DFT results

Compound & Symmetry & Case & Method & Remark & Result \\
\hline
Ca-Mg-Au-In compound CaMgAuIn & C2/m, monoclinic & (110) face, 12.4 Å slab & PBEsol & - & surface formation energy 1.02 J m⁻² \\
AlB2-type MgB₂ & - & (101̄1) face, 6.3 Å slab & r²SCAN & - & mean density of states in a window of roughly ±0.2 eV centred on EF 0.352 states/eV per atom \\
platinum germanide Pt₅Ge & C2/m, monoclinic & V_Pt⁰ (next to 2 Ge and 10 Pt), 36-atom supercell, Pt-rich conditions & MACE-MPA-0 (machine-learned potential) & - & formation energy 0.73 eV \\
Cd2SnS4 & I-42m & - & PBEsol & - & average electron effective mass 0.21 m0 \\
Au-Ga compound AuGa & - & (10-10) film, ≈10-Å-thick layer & HSE06 & - & workfunction 4.16 eV \\
Heusler NbCo₂Al & Fm3̄m, cubic & (110) face, 6.3 Å slab & HSE12s & - & calculated bandgap 0.00 eV \\
Ti8C3N2 & C2/m & - & PBEsol & - & mean density of states in a window of roughly ±0.4 eV centred on EF 0.465 states/eV per atom \\
ScAsS & P4/nmm, tetragonal & V_S⁰, calculated in a cell of 48 atoms & PBEsol & doubtful: the moment doesn't fit the electron count, so bands are partly filled on this k-mesh & net μ_spin per cell 1.182 Bohr magnetons; maximum site-projected spin moment 0.077 Bohr magnetons \\
Ca2IrNiO6 & C2/m & Pd substituting for Ir, 1 in 4 & HSE06 & - & calculated energy gap between occupied and unoccupied states 0.000 eV; net μ_spin per cell 15 Bohr magnetons; maximum site-projected spin moment 1.728 Bohr magnetons \\
AgAu₃Hg₄Se₃S & P1, triclinic & - & SOGGA & doubtful: the gap is so narrow that the bands may be inverted & average electron effective mass 0.23 m0 \\
tetragonal zircon BiVO₄ & - & Li_V, x_Li = 12.5% & PBEsol & - & net μ_spin per cell 2 Bohr magnetons; maximum site-projected spin moment 0.293 Bohr magnetons \\
strontium scandium telluride SrSc₂Te₄ & P2₁/m, monoclinic & V_Sr⁰, calculated in a cell of 28 atoms & HSE06 & - & calculated largest spacing between adjacent energy levels near the Fermi level 0.827 eV; calculated energy gap between occupied and unoccupied states 0.827 eV \\
ReSeTe & P1̄, triclinic & sheet, 2-layer & r2SCAN+D3(BJ) & - & calculated bandgap 1.07 eV \\
LaMnRhGe2 & I-4m2 & Pt substituting for Rh, 1 in 6 & optPBE-vdW & - & mean density of states in a window of roughly ±0.4 eV centred on EF 0.758 states/eV per atom; DOS spin polarization near EF 3.21 %; net μ_spin per cell 0.321 Bohr magnetons; maximum site-projected spin moment 2.781 Bohr magnetons \\
Cr3Si-type Nb₃Rh & - & As_Rh, 1-in-8 replacement & r²SCAN & - & mean density of states in a window of roughly ±0.4 eV centred on EF 0.802 states/eV per atom \\
Y3Au2Zn & - & (110) film, about 13 Å thick, with Ag for the outermost Au & HSE06 & - & mean density of states in a window of roughly ±0.2 eV centred on EF 0.588 states/eV per atom \\